GaSb (space group P4/mmm) (on the lattice of AlSb) was studied in PBEsol, where its density of states within about 0.2 eV of the Fermi level equals 0.529 states/eV per atom and its mean Fermi velocity equals 12.62 10⁵ m/s.
Within LDA, AuSbO2 (space group No. 166) (pressure: 10 GPa) (remark: doubtful) is found to have a density of states within about 0.2 eV of the Fermi level of 0.082 states/eV per atom.
Mo2W2NbHf (space group No. 44) was studied in PBEsol, where its density of states within about 0.2 eV of the Fermi level equals 0.563 states/eV per atom.
Within r2SCAN+rVV10, MoNbN2 (space group No. 44) ((001)-plane biaxial strain: -1.5%) is found to have a density of states within about 0.2 eV of the Fermi level of 0.361 states/eV per atom.
Ni2GeSi (space group No. 4) ((001)-plane biaxial strain: +1.2%) was studied in LDA, where its density of states within about 0.2 eV of the Fermi level equals 0.367 states/eV per atom.
NiCo2Fe (space group No. 123) was studied in RPBE, where its density of states within about 0.2 eV of the Fermi level equals 0.856 states/eV per atom, its spin polarisation near the Fermi level equals -58.23 % and its largest spin moment on one atom equals 2.537 μB.
Ge2SbInO5 (space group No. 156) was studied in LAK, where its density of states within about 0.2 eV of the Fermi level equals 0.291 states/eV per atom.
B2 AgLi was studied in PBE, where its density of states within about 0.2 eV of the Fermi level equals 0.295 states/eV per atom, its mean Fermi velocity equals 10.09 10⁵ m/s, its Drude plasma energy (mean over directions) equals 7.362 eV and its resistivity times mean free path, ρλ (mean over directions) equals 10.17 10⁻¹⁶ Ω m².
Within LDA, SnNiSrH (space group No. 129) ((100)-plane biaxial strain: -1.2%) is found to have a density of states within about 0.2 eV of the Fermi level of 0.352 states/eV per atom, an energy relative to the unstrained cell of 1.874 meV/atom and a mean in-plane stress, positive in tension of -1.295 GPa.
Within PBE, AuCuSn2 (space group Pmma) (+3% shear strain between [100] and [001]) is found to have a density of states within about 0.2 eV of the Fermi level of 0.351 states/eV per atom.
Co2Zr (space group No. 227) was studied in PBE, where its density of states within about 0.2 eV of the Fermi level equals 1.316 states/eV per atom.
Hf3BC2 (space group No. 139) (pressure: 16 GPa) was studied in PBE, where its density of states within about 0.2 eV of the Fermi level equals 0.256 states/eV per atom.
FePd2PtNi4 (space group P4mm) was studied in r²SCAN, where its density of states within about 0.2 eV of the Fermi level equals 0.960 states/eV per atom, its spin polarisation near the Fermi level equals -67.99 % and its largest spin moment on one atom equals 3.251 μB.
VAlAs2I2 (space group No. 8) (-4.5% axial strain along [010] at fixed cross-section) was studied in PBE+D3(BJ), where its density of states within about 0.2 eV of the Fermi level equals 0.435 states/eV per atom, its spin polarisation near the Fermi level equals 7.89 %, its largest spin moment on one atom equals 0.723 μB, its energy relative to the unstrained cell equals 14.54 meV/atom and its uniaxial stress, positive in tension equals -3.700 GPa.
Within LDA, CuSbF4 (space group Cmmm) (at 3 GPa) (remark: doubtful) is found to have a density of states within about 0.2 eV of the Fermi level of 0.504 states/eV per atom.
Within LDA (VWN), CuIrWTi (space group No. 99) is found to have a density of states within about 0.2 eV of the Fermi level of 0.801 states/eV per atom and a mean Fermi velocity of 2.263 10⁵ m/s.